DFT results

## Ra2LaMoO6 [Fm-3m]
r2SCAN-L results
DOS near EF (about ±0.2 eV): 0.438 states/eV per atom

## LaPt3Cu2 [P6/mmm], on the lattice of LaNi3Cu2
r2SCAN results
DOS near EF (about ±0.2 eV): 0.440 states/eV per atom
direction-averaged ωp: 5.181 eV
free-carrier plasma energy in the ab plane: 4.431 eV
c-axis Drude plasma frequency: 6.425 eV
ρ0λ averaged over transport directions: 11.43 10⁻¹⁶ Ω m²
ρ0λ within the basal plane: 14.93 10⁻¹⁶ Ω m²

## Mg2YAg3 [P4/mmm], on the lattice of Mg2YPd3
r2SCAN+SOC results
DOS near EF (about ±0.2 eV): 0.493 states/eV per atom

## InCrO2 [R-3m], +1.5% biaxial strain in the (11-20) plane
PBEsol+SOC results
DOS near EF (about ±0.2 eV): 0.320 states/eV per atom
maximum site-projected spin moment: 2.779 μB
maximum absolute local orbital moment: 0.034 μB